Calculated properties

DFT-PBE run on Cd2Sn2AsP3 (space group C2) finished: formation energy = -0.1 eV per atom